{"compound": "Zr₃B₄", "space_group": "Immm, #71", "system": "neutral hydrogen interstitial, 35-atom cell", "method": "PBEsol", "N(E) within ~0.4 eV of EF [states/eV per atom]": 0.391}
{"compound": "Sc₃Rh₂In₃", "space_group": "P6̄2m, #189", "method": "r2SCAN+SOC", "ΔEf [eV per atom]": -0.77}
{"compound": "LaPd₂Sb₂ (100) surface", "space_group": "P4/nmm, #129", "system": "7.0 Å film", "method": "PBEsol", "remark": "doubtful", "N(E) within ~0.2 eV of EF [states/eV per atom]": 0.521}
{"compound": "Rb2Pt3S4", "space_group": "Fmmm", "system": "(110) surface, 8.3 Å film", "method": "HSE06", "computed band gap [eV]": 0.00}
{"compound": "IrSnS₄", "space_group": "P2/m, #10", "system": "isolated sheet, 1 layer", "method": "HSE06+D3(BJ)", "remark": "doubtful: it includes the strain energy of another functional's geometry", "ΔEf [eV per atom]": -0.34}
{"compound": "MnP-type NiSi (001) surface", "system": "11.0 Å film", "measured": "NiSi (Pnma): work function 4.82 eV", "method": "HSEsol", "remark": "doubtful", "vacuum work function [eV]": 4.54}
{"compound": "InGa₂Al₂P₅", "space_group": "Cm, #8", "system": "neutral phosphorus vacancy (next to 1 Al, 1 Ga and 2 In), 30-atom cell, from the pure elements", "method": "HSE06", "remark": "doubtful: it includes the strain energy of another functional's geometry", "defect formation enthalpy ΔHf [eV]": 3.15}
{"compound": "Sr2NiCu3Si2", "space_group": "P3m1", "system": "(11-20) surface, 8.1 Å film", "method": "HSE06", "computed band gap [eV]": 0.00}
{"compound": "AuCu (110) surface", "space_group": "Pm3̄m, #221", "system": "10.8 Å film", "method": "rev-vdW-DF2", "vacuum work function [eV]": 5.26}
{"compound": "zircon-type HfSiO₄", "system": "gold on the hafnium site, 1 in 8", "measured": "undoped HfSiO4 (amorphous): band gap 6.0 eV", "method": "LDA", "computed width of the largest electronic gap close to EF [eV]": 3.656, "computed energy separation between the highest filled and lowest empty states [eV]": 0.022}
{"compound": "Al₇As₆Sb", "space_group": "R3m, #160", "system": "neutral arsenic vacancy (site 6 of 6), 42-atom cell", "method": "PBEsol", "computed energy separation between the highest filled and lowest empty states [eV]": 0.000}
{"compound": "HMnCl₃", "system": "indium on the manganese site in a sheet, 1 in 6", "method": "r2SCAN", "remark": "not the ground state; doubtful", "IP [eV]": 5.60}
{"compound": "CrTi₂Te₄ (110) surface", "space_group": "C2/m, #12", "system": "7.2 Å film", "method": "r2SCAN", "remark": "doubtful: it includes the strain energy of another functional's geometry", "γ_surf [J/m2]": 0.45}
{"compound": "MoW₃", "space_group": "Fm3̄m, #225", "method": "RPA@r2SCAN", "ΔEf [eV per atom]": 0.01}
{"compound": "CaYSe₂", "space_group": "R3̄m, #166", "system": "chlorine on the selenium site, 1 in 14", "method": "AM05", "remark": "doubtful: it includes the strain energy of another functional's geometry", "substitutional energy [eV]": 1.06}
{"compound": "Co2Ni", "system": "(001) film, about 10 Å thick ({100} on the underlying cubic axes), with Rh for the outermost Co", "method": "HSEsol", "net magnetization [μ_B/atom]": 1.41}
{"compound": "K₂RbAg₃O₆", "space_group": "P2/m, #10", "method": "SevenNet-l3i5 (machine-learned potential)", "S-wave velocity of the polycrystalline material [km/s]": 1.868, "θD from elastic constants [K]": 239.0}
{"compound": "Hf₇ZrN₈", "space_group": "P1̄, #2", "system": "sulfur on the nitrogen site (site 3 of 4), 1 in 16", "method": "r2SCAN", "remark": "doubtful", "substitutional energy [eV]": 2.69}
{"compound": "Cd₂Zn₃Se₂Te₃ (010) surface", "space_group": "Cm, #8", "system": "4.3 Å film", "method": "PBEsol", "IP [eV]": 5.49}
{"compound": "BiPO4", "space_group": "Cmcm", "system": "(100) surface, 3.5 Å film", "method": "r2SCAN+D3(BJ)-ATM", "EA [eV]": 3.89}
{"compound": "CsKCd₂P₂", "space_group": "P3̄m1, #164", "system": "neutral phosphorus vacancy, 24-atom cell", "method": "HSE06", "remark": "doubtful", "total magnetic moment per cell [μ_B]": 0.500, "largest local spin magnetic moment μ_spin [μ_B]": 0.036}
{"compound": "CrFe2Pd8", "space_group": "C2/m", "system": "(100) surface, 13.2 Å film", "method": "r2SCAN+rVV10", "remark": "not the ground state", "N(E) within ~0.2 eV of EF [states/eV per atom]": 0.820, "spin polarization P close to the Fermi level [%]": -1.22, "largest local spin magnetic moment μ_spin [μ_B]": 3.596}
{"compound": "hexagonal LaH3O3", "space_group": "P63/m", "system": "(0001) surface, 3.8 Å film", "method": "GW (G0W0@PBEsol)", "remark": "doubtful", "computed lowest direct band-gap energy E_dir [eV]": 7.387}
{"compound": "Ge₁₁Si", "space_group": "R3, #146", "system": "neutral germanium vacancy (site 3 of 7), 48-atom cell", "method": "HSE06", "computed energy separation between the highest filled and lowest empty states [eV]": 0.000}